Calculated properties

Crystal, Symmetry, Case, Functional, Remark, CQ(¹¹⁵In) [MHz], Voronoi spin population of the atom [electrons]
InGaZnO₄, P2/m, "Li on the Zn site paired with N on the O site, Ga and Zn ordered in rows, charge -1, spin 1/2, on the O site with 2 Ga and 2 Zn at a mean 2.03 Å, about Cs symmetry, nucleus: In with 6 O at 2.15 to 2.22 Å, 3.14 Å from the atom with the most spin", DD-PBE0 on HSE06 geometries, -, 151, -0.001
bixbyite In₂O₃, -, "In vacancy, charge +2, spin 3/2, on the In site with 6 O at a mean 2.19 Å, about C2 symmetry, nucleus: In with 6 O at 2.13 to 2.20 Å, 2.17 Å from the atom with the most spin, mean of 2 alike", DD-PBE0 on HSE06 geometries, "a lower, rearranged state exists; the state is in doubt; the ground state is unsure", -120, -0.003